First-principles data

- TaTe₂ (tantalum ditelluride), freestanding sheet: PET-OMat-S (machine-learned potential) softest optical mode frequency at q = 0 (negative if unstable) 107.0 cm⁻¹
- trigonal ZrSe₂ (zirconium diselenide) [#164]: PBE+D3(BJ) softest optical mode frequency at q = 0 (negative if unstable) 103.3 cm⁻¹
- orthorhombic TaW [#65], (001) biaxial strain, ε = +1.2%: EAM (force field) softest optical mode frequency at q = 0 (negative if unstable) 101.5 cm⁻¹
- half-Heusler titanium cobalt antimonide [#216], pressure: 6 GPa: r²SCAN softest optical mode frequency at q = 0 (negative if unstable) 251.7 cm⁻¹
- tetragonal SrCaSn₂O₆ [#123]: rigid-ion Morse (force field) softest optical mode frequency at q = 0 (negative if unstable) -156.7 cm⁻¹
- cubic MnIn₂O₄ [#227], (001) biaxial strain, ε = +1.5%: PET-OMat-S (machine-learned potential) softest optical mode frequency at q = 0 (negative if unstable) 76.25 cm⁻¹
- 1T-NbSe2 [P-3m1], -1.5% biaxial strain in the (0001) plane: GFN1-xTB (tight binding) softest optical mode frequency at q = 0 (negative if unstable) 109.8 cm⁻¹
- hexagonal La₄P₂O₃ [#187]: MACE-MPA-0 (machine-learned potential) softest optical mode frequency at q = 0 (negative if unstable) -73.56 cm⁻¹
- InGaS2 [P-6m2], +4.5% biaxial strain in the (0001) plane: LDA softest optical mode frequency at q = 0 (negative if unstable) 25.05 cm⁻¹
- hexagonal VNbC₂ [#187]: SevenNet-l3i5 (machine-learned potential) softest optical mode frequency at q = 0 (negative if unstable) 171.7 cm⁻¹
- tetragonal BaTiO3 [P4mm], +1.5% biaxial strain in the (001) plane, other dimensions held: PBEsol softest optical mode frequency at q = 0 (negative if unstable) -201.3 cm⁻¹, average high-frequency dielectric constant 6.272, n_avg (long-wavelength limit, mean over directions) 2.504; vs measured: unstrained BaTiO3 (P4mm): electronic permittivity 5.4; unstrained BaTiO3 (perovskite, P4mm): refractive index 2.4
- orthorhombic Mo₃B [#63]: PET-OMat-S (machine-learned potential) softest optical mode frequency at q = 0 (negative if unstable) 136.7 cm⁻¹
- trigonal MnCo₂ [#164], pressure: 7.5 GPa: MEAM (force field) softest optical mode frequency at q = 0 (negative if unstable) 113.3 cm⁻¹
- cubic Cr₄N [#215]: PET-OMat-S (machine-learned potential) softest optical mode frequency at q = 0 (negative if unstable) -48.95 cm⁻¹
- rhombohedral PbSi₄C₅ [#160], (0001) biaxial strain, ε = -3.6%: GFN1-xTB (tight binding) softest optical mode frequency at q = 0 (negative if unstable) 79.38 cm⁻¹
- hexagonal WMoS₂Se₂ [#187], ε_biax = +3.6% in the (0001) plane, all other strains zero: GFN1-xTB (tight binding) (remark: doubtful: it relaxed to a cell whose proportions differ from the given one's by over 8%) softest optical mode frequency at q = 0 (negative if unstable) 19.09 cm⁻¹
- cubic PtAl₂ (platinum dialuminide) [#225], using the PtIn₂ cell parameters: PET-MAD-S 1.6 (machine-learned potential) softest optical mode frequency at q = 0 (negative if unstable) 127.4 cm⁻¹
- monoclinic TaTiMo₂ [#10]: EAM (force field) softest optical mode frequency at q = 0 (negative if unstable) 104.1 cm⁻¹
- TlGaS₂ (thallium gallium disulfide), freestanding sheet: LDA softest optical mode frequency at q = 0 (negative if unstable) 46.23 cm⁻¹
- RhAl2 [Fm-3m], on the lattice of PtAl2: PBEsol softest optical mode frequency at q = 0 (negative if unstable) 233.8 cm⁻¹
- tetragonal AlCu [#123], uniaxially strained by -1.5% along [110]: EAM (force field) (remark: doubtful: it relaxed to a cell whose proportions differ from the given one's by over 8%) softest optical mode frequency at q = 0 (negative if unstable) 249.7 cm⁻¹
- tetragonal lead titanate [#99], (001) biaxial strain, ε = +2.4%: PBEsol (remark: doubtful) softest optical mode frequency at q = 0 (negative if unstable) -50.71 cm⁻¹
- orthorhombic ordered Hf₀.₅Zr₀.₅F₄ [#21]: PET-MAD-S 1.6+D3(BJ) (machine-learned potential) softest optical mode frequency at q = 0 (negative if unstable) 105.3 cm⁻¹
- trigonal ordered Sn₀.₁₂₅Si₀.₈₇₅ [#156]: PET-MAD-S 1.6 (machine-learned potential) softest optical mode frequency at q = 0 (negative if unstable) 62.34 cm⁻¹
- YAlN2 [R-3m]: PW91 softest optical mode frequency at q = 0 (negative if unstable) 164.2 cm⁻¹
- rhombohedral antimony, pressure: 1.5 GPa: PBE softest optical mode frequency at q = 0 (negative if unstable) 93.29 cm⁻¹
- CdI2-type tin diselenide: LDA softest optical mode frequency at q = 0 (negative if unstable) 127.7 cm⁻¹
- tetragonal ordered Zr₀.₅Ti₀.₅O₂ [#115], pressure: 3 GPa: PET-MAD-S 1.6 (machine-learned potential) softest optical mode frequency at q = 0 (negative if unstable) -157.8 cm⁻¹
- CdSnN2 [R3m]: MACE-MPA-0 (machine-learned potential) softest optical mode frequency at q = 0 (negative if unstable) 67.86 cm⁻¹
- cubic NbPtSi [#216]: PBE softest optical mode frequency at q = 0 (negative if unstable) 208.6 cm⁻¹
- trigonal ordered Mg₀.₅Zn₀.₅O [#156], under uniaxial strain of -2.4% in the [112̄0] direction, other dimensions fixed: PBE softest optical mode frequency at q = 0 (negative if unstable) 125.6 cm⁻¹, average high-frequency dielectric constant 3.727
- CeB6 [Pm-3m]: PBEsol softest optical mode frequency at q = 0 (negative if unstable) 177.2 cm⁻¹